When As2 La1 Ni1 Pd1 (space group No. 22) is calculated with optB88-vdW (remark: doubtful: it includes the strain energy of another functional's geometry), the energy relative to the composition-weighted average of LaNi₂As₂ and LaPd₂As₂ in their I4/mmm forms is 43.27 meV per atom.